orthorhombic ScInOBr2 (Cmcm, no. 63) was studied in r2SCAN+rVV10, where its calculated band gap equals 2.38 eV.
Within HSE06, rutile manganous fluoride (P42/mnm, no. 136) is found to have a calculated band gap of 4.81 eV. In the lab, MnF2 (P42/mnm) shows a band gap of 9.0 eV (rutile).
triclinic Na2CaZrO4 (P1, no. 1) was studied in HSE06, where its calculated band gap equals 5.09 eV.
Within HSE06, monoclinic SrTa2N4 (P2/c, no. 13) is found to have a calculated band gap of 2.29 eV.
Within r2SCAN, cubic MgAgP (F-43m, no. 216) is found to have a calculated band gap of 0.47 eV.
Within HSE06, orthorhombic Cs2Cu2TiTe4 (C222, no. 21) is found to have a calculated band gap of 1.56 eV.
Within HSE06, rhombohedral Na2AuSb (R3m, no. 160) is found to have a calculated band gap of 0.00 eV.
tetragonal Mg4ZnTe5 (I-4, no. 82) was studied in r2SCAN+rVV10, where its calculated band gap equals 2.82 eV.
Within HSE06, tetragonal Rb2SbCl5 (I4mm, no. 107) is found to have a calculated band gap of 4.11 eV.
CuGa4As3S2 (I-4m2) was studied in HSE06, where its calculated band gap equals 1.14 eV.
Within PBEsol, La3Y2C (P63/mmc) is found to have a calculated band gap of 0.00 eV.
Within r2SCAN+rVV10, hexagonal CsSb4O6Br (P6/mmm, no. 191) is found to have a calculated band gap of 3.18 eV.
Pb4OSe3 (P21/m) was studied in HSE06, where its calculated band gap equals 0.99 eV.
rhombohedral Li4CaP2 (R-3m, no. 166) was studied in HSE06, where its calculated band gap equals 1.72 eV.
Ba4Ti3SnO12 (P63mc) was studied in HSE06, where its calculated band gap equals 3.92 eV.
rhombohedral cuprous iodide (R-3m, no. 166) was studied in rev-vdW-DF2, where its calculated band gap equals 1.52 eV. As measured, CuI (F-43m) has a band gap of 3.0 eV.